- vacant O site near the interface of (001)-oriented monoclinic HfO$_{2}$ on amorphous SiO$_{2}$, z = 6.2 Å into a-SiO$_{2}$ (z = 0 at interface 2), bonding neighbors: 2 Si: HSE06 hybrid DFT (remark: one site in one model; a metastable level; includes a wider rearrangement of the stack; this method missed its lab check; includes rebonding) vertical level above valence band of monoclinic HfO2 (charge 0 to +1) 0.11 eV, relaxation energy after the vertical transition (charge 0 to +1) 2.05 eV, mass-weighted displacement ΔQ between the charge states (+1/0) 18.8 amu^½ Å